LAK predicts that MgHgGe₂P₄ [I-4] (+2.4% uniaxial strain along [001]) has a median of the energy distribution of optical transitions of 4.400 eV.
DFT-PBEsol gives cubic SrTiO3 [Pm-3m] (+4.5% shear strain between [001] and [110]) a median of the energy distribution of optical transitions of 5.448 eV, an energy difference ΔE with respect to the unstrained lattice of 8.541 meV atom⁻¹ and a shear stress τ of 5.141 GPa.
rev-vdW-DF2 predicts that TiSeS₄ [P2/m] (-3.6% biaxial strain in the (100) plane) has a median of the energy distribution of optical transitions of 2.122 eV, an energy difference ΔE with respect to the unstrained lattice of 28.39 meV atom⁻¹ and a mean in-plane stress σ∥ (positive = tensile) of -6.455 GPa.
DFT-PBEsol gives ZnSiP₂ [Pna2₁] (-0.75% uniaxial strain along [100]) a median of the energy distribution of optical transitions of 4.282 eV, an energy difference ΔE with respect to the unstrained lattice of 0.510 meV atom⁻¹ and a uniaxial tensile stress (negative in compression) of -1.101 GPa.
DFT-r2SCAN predicts that chalcopyrite CuGaSe₂ (+0.8% biaxial strain in the (110) plane) has a median of the energy distribution of optical transitions of 4.165 eV, an energy difference ΔE with respect to the unstrained lattice of 1.109 meV atom⁻¹ and a mean in-plane stress σ∥ (positive = tensile) of 1.060 GPa.
evGW@r²SCAN gives AgGaSO [P1] (P1 order with 55% unlike pairs) (remark: doubtful: a label or description may not fit the structure that was computed) a median of the energy distribution of optical transitions of 7.807 eV.
DFT-r2SCAN gives GaAlPAs [Pmm2] a median of the energy distribution of optical transitions of 4.758 eV.
DFT-r2SCAN gives Ca₅Bi₂O₂ [P4/mmm] (+3.6% biaxial strain in the (001) plane, other dimensions held) a median of the energy distribution of optical transitions of 3.961 eV, an energy difference ΔE with respect to the unstrained lattice of 24.75 meV atom⁻¹ and a mean in-plane stress σ∥ (positive = tensile) of 4.350 GPa.
DFT-r2SCAN predicts that Cs₂LiAgBr₂Cl₂ [Pmm2] has a median of the energy distribution of optical transitions of 9.664 eV.
DFT-r2SCAN gives Ca₃CrO₆ [R3] a median of the energy distribution of optical transitions of 2.478 eV.
DFT-r2SCAN predicts that Ga₆As₃P₂Sb [Cm] (+3% uniaxial strain along [001]) has a median of the energy distribution of optical transitions of 3.368 eV, an energy difference ΔE with respect to the unstrained lattice of 7.663 meV atom⁻¹ and a uniaxial tensile stress (negative in compression) of 3.644 GPa.
DFT-HSE06 gives BaSrAgSb [F-43m] (on the lattice of BaSrAgBi) a median of the energy distribution of optical transitions of 1.271 eV.